Simulation summary

- Ir at the Σ5 (310)[001] symmetric tilt grain boundary in bcc Mo, one solute atom per 0.78 nm²: RPBE (remark: the same calculation in r2SCAN missed its lab check) segregation energy at the most stable site, relative to a substitutional site in bulk Mo (negative = favorable segregation) -0.81 eV